Computed values

Task: estimate the r2SCAN meta-GGA result for cubic Co4CrZr (F-43m).
Answer: volume-normalised absorption cross-section of a small spherical particle in water over 400–700 nm 12 μm²/μm³ and volume-normalised absorption cross-section of a small spherical particle in water over 700–1350 nm 3.7 μm²/μm³

Q: What does r2SCAN meta-GGA give for cubic ZnMn2Cr (Fm-3m)?
A: The volume-normalised absorption cross-section of a small spherical particle in water over 400–700 nm is 16 μm²/μm³ and the volume-normalised absorption cross-section of a small spherical particle in water over 700–1350 nm is 7.7 μm²/μm³.

Task: estimate the r2SCAN meta-GGA result for orthorhombic Ag5PtSr6 (Cmmm).
Answer: volume-normalised absorption cross-section of a small spherical particle in water over 400–700 nm 30 μm²/μm³ and volume-normalised absorption cross-section of a small spherical particle in water over 700–1350 nm 14 μm²/μm³

Task: estimate the r2SCAN meta-GGA result for TiRuSi (Pnma).
Answer: volume-normalised absorption cross-section of a small spherical particle in water over 400–700 nm 10 μm²/μm³ and volume-normalised absorption cross-section of a small spherical particle in water over 700–1350 nm 3.4 μm²/μm³

Task: estimate the r2SCAN meta-GGA result for orthorhombic Cu2Lu (Imma).
Answer: volume-normalised absorption cross-section of a small spherical particle in water over 400–700 nm 25 μm²/μm³ and volume-normalised absorption cross-section of a small spherical particle in water over 700–1350 nm 3.4 μm²/μm³

Q: What does r2SCAN meta-GGA give for ScPd2Ga2Sn (P-3m1)?
A: The volume-normalised absorption cross-section of a small spherical particle in water over 400–700 nm is 21 μm²/μm³ and the volume-normalised absorption cross-section of a small spherical particle in water over 700–1350 nm is 4.5 μm²/μm³.

Task: estimate the r2SCAN meta-GGA result for tetragonal Rh8Sc (I4/mmm).
Answer: volume-normalised absorption cross-section of a small spherical particle in water over 400–700 nm 9.7 μm²/μm³ and volume-normalised absorption cross-section of a small spherical particle in water over 700–1350 nm 2.0 μm²/μm³

Q: What does r2SCAN meta-GGA give for tetragonal CdPd2Dy2 (P4/mbm)?
A: The volume-normalised absorption cross-section of a small spherical particle in water over 400–700 nm is 22 μm²/μm³ and the volume-normalised absorption cross-section of a small spherical particle in water over 700–1350 nm is 5.7 μm²/μm³.